Compound	Symmetry	System	Theory	Remark	Result
InGaZnO4 in a low-density amorphous state at 5.24 g/cm³	-	O atom (neighbours In at 2.11 Å (which has 4 O), In at 2.14 Å (4 O), In at 2.20 Å (5 O), In at 2.32 Å (6 O); 3.58 Å from the defect) at an O vacancy holding one H (charge 0; as H on metal; the missing O was bonded to 2 In and 1 Zn; nearest metals In at 1.8 Å, In at 1.9 Å, Zn at 2.2 Å, Zn at 2.5 Å and In at 3.5 Å)	r²SCAN	not checked against measurements; a learned potential made the glass; this form is never the stable one in HSE06	¹⁷O isotropic hfcc -38.8 MHz; principal value of A(¹⁷O) with the smallest magnitude -30.7 MHz; principal value of A(¹⁷O) with the second-largest magnitude -30.8 MHz; largest-magnitude ¹⁷O A-tensor principal component -55.0 MHz
SiOCH, modeled as methylated amorphous SiO2 with 2.8 Si-CH3 and 1.4 OH per nm²	-	reaction tBuCOOH → C5H10O2(CH3)* (in which the surface's Si-C bond parts, with what it took from the surface in brackets; tBuCOOH = pivalic acid), simulation cell cross-section 1.45 nm²	ωB97M-V//r2SCAN+rVV10	not checked against measurements; one patch of a glass that a learned potential made; the slab may have a lower form	energy change of reaction from isolated reactants to adsorbed products -0.96 eV
AsGa	F-43m	Ti substituting for Ga at an extrinsic stacking fault (ESF) on (111), net charge +1, measured from its energy in the bulk on whichever side of the polar fault is lower in energy	PBEsol on rescaled r2SCAN geometries (VASP)	not checked against measurements; uncertain by about 0.005 eV from the potential step across the fault	E_site (cubic stacking, 1.2 Å from the fault midplane toward the anion face) -0.061 eV; relative energy of the site with local hexagonal stacking 2.0 Å from the fault midplane on the cation-face side -0.073 eV; relative defect energy ΔE at a hexagonal (h) site 4.5 Å from the fault mid-plane towards the anion-polar face -0.081 eV
amorphous Ga-Zn mixed oxide with a molar Ga-to-Zn ratio of 1:1	-	O atom (bonded to 2 Ga and 2 Zn at 1.87 to 2.10 Å), defect-free quenched configuration #2	r²SCAN	such values missed their lab check; a learned potential made the glass	¹⁷O quadrupole coupling C_Q (eQV_zz/h) 3.03 MHz; asymmetry ηQ of the quadrupole coupling tensor 0.72
diamond-cubic Ge	Fd-3m	Re on Ge's site, charge -1, no free-carrier scattering, 1e20 defects/cm³	r2SCAN + T-matrix and Boltzmann transport	this method missed its lab check on dopants that give free carriers	average inverse relaxation time for phonon-defect scattering at 0.5 THz (mass term only) 0.029 ns⁻¹; average inverse relaxation time for phonon-defect scattering at 1 THz (mass term only) 0.66 ns⁻¹; average inverse relaxation time for phonon-defect scattering at 1.5 THz (mass term only) 8.8 ns⁻¹; average inverse relaxation time for phonon-defect scattering at 2 THz (mass term only) 59 ns⁻¹; average inverse relaxation time for phonon-defect scattering at 3 THz (mass term only) 22 ns⁻¹; average inverse relaxation time for phonon-defect scattering at 4 THz (mass term only) 8.9 ns⁻¹
amorphous indium gallium zinc oxide with an atomic ratio of In:Ga:Zn = 4:1:1	-	Zn atom (bonded to 4 O; 2.71 Å from the defect) at interstitial H (charge +1; as a hydroxyl; nearest metals In at 2.4 Å, In at 2.6 Å, In at 2.7 Å, Zn at 2.7 Å and In at 3.1 Å)	r²SCAN	such values missed their lab check; a learned potential made the glass	C_Q(⁶⁷Zn) -15.0 MHz; asymmetry ηQ of the quadrupole coupling tensor 0.40
amorphous In-Ga-Zn oxide (In:Ga:Zn = 3:1:1)	-	In atom (bonded to 5 O; 3.49 Å from the defect) at an O vacancy holding one H (charge -1; as H on metal; the missing O was bonded to 2 In and 2 Zn; nearest metals Ga at 1.6 Å, In at 1.6 Å, Zn at 2.1 Å, Ga at 3.2 Å and Zn at 3.4 Å)	HSE06 on r2SCAN geometries	such values missed their lab check, which had only other elements; a learned potential made the glass; it may ionize in a larger cell; metals trap two of the electrons, and in HSE06 such forms are almost never as stable as charge +1	nuclear quadrupole interaction constant C_Q(¹¹⁵In) 195 MHz
wurtzite Al0.83Sc0.17N with 16.7% In on the cation sublattice	-	0 GPa, Al32Sc8In8N48 quasirandom supercell, single configuration	LDA	the same calculation in r2SCAN+rVV10 missed its lab check	basal-plane high-frequency permittivity ε∞,11, 3 ∥ c 5.33; electronic dielectric constant along [0001] 5.58
gas-phase dissociation NbMe2 → NbMe + CH3	-	-	PBE0-D3(BJ)//ωB97X-D3(BJ)	not checked against measurements	0 K bond dissociation energy 2.73 eV
free pair of neutral lithium and gallium atoms	-	lowest potential curve found, separated-atom asymptote set to zero	scalar-relativistic ωB97M-V	not checked against measurements	interaction potential at an internuclear distance of 1.3 Å 6.743 eV; interaction potential at an internuclear distance of 1.4 Å 4.702 eV; interaction potential at an internuclear distance of 1.5 Å 3.222 eV; interaction potential at an internuclear distance of 1.6 Å 2.148 eV; interaction potential at an internuclear distance of 1.8 Å 0.833 eV; interaction potential at an internuclear distance of 2 Å 0.065 eV
interstitial F in non-crystalline In-Zn oxide of metal ratio In:Zn = 1:1	-	averaged over sites, Fermi level at EC, chemical potential from ½F2	r²SCAN	a learned potential made the glass; not checked against measurements	formation energy in charge state -1 -2.87 eV
the reaction Ru(PF3)* → Ru* + PF3* on Ru(0001) precovered with 5.9 P per nm²	-	1.02 nm² cell	rev-vdW-DF2	this method missed its lab check on clean surfaces' barriers; the surface itself rearranges; the barrier may be too low, as DFT didn't follow the whole path	ETS − EIS, with the adsorbed reactant as initial state 1.43 eV